Calculations on α-Al2O3 (R-3c) (at 2 GPa) with GLLB-SC yield a calculated bandgap of 9.7 eV. Measurements on Al2O3 (sapphire, R-3c) at ambient pressure find a band gap of 9.0 eV. With DFT (PBE), we obtain for Pt₄SiGe₃ (I4mm, No. 107) (on the lattice of Ni4SiGe3) a density of states within about 0.2 eV of the Fermi energy of 0.129 states/eV per atom. With DFT (PBE), we obtain for aluminum tantalate (AlTaO₄) (C2/m, No. 12) a calculated direct gap E_g,dir of 4.380 eV. With DFT (PBEsol), we obtain for zinc orthostannate (Zn₂SnO₄) (I-42d, No. 122) an atomic volume of 12 A^3/atom. With GFN1-xTB (tight binding), we obtain for SnSi₃ (P-4m2, No. 115) (on the lattice of GeSi3) a C11 of 155.1 GPa, a C12 of 80.23 GPa, a C13 of 99.73 GPa, a C33 of 141.5 GPa and a C44 of -18.13 GPa. Calculations on CrOsO₆ (P4/mbm, No. 127) (+0.5% biaxial strain in the (001) plane) with DFT (PBEsol) yield an atomic volume of 12 A^3/atom. With DFT-LDA, we obtain for layered Li₂MnO₃ (+3% biaxial strain in the (001) plane, other dimensions held) a magnetic moment of 0.0 μB/atom. Calculations on CoNiRu (Imm2, No. 44) with PET-OMat-S (machine-learned potential) yield a bulk modulus K of 204 GPa. With PET-OMat-S (machine-learned potential), we obtain for Sc₂AlN₃ (I4/mmm, No. 139) an E_form of -1.6 eV per atom. With PET-MAD-S 1.6 (machine-learned potential), we obtain for TaNbO₅ (P2₁/m, No. 11) (-3% biaxial strain in the (001) plane) an atomic volume of 13 A^3/atom. Calculations on BaSrTiPbO₆ (F-43m, No. 216) with DFT (PBEsol) yield a calculated bandgap of 1.8 eV. Calculations on a sheet of HfSnS2Se2 (+2% uniaxial strain in its plane, at right angles to a shortest lattice vector) with MS2 (remark: doubtful) yield an E_vac − E_VBM of 6.2 eV.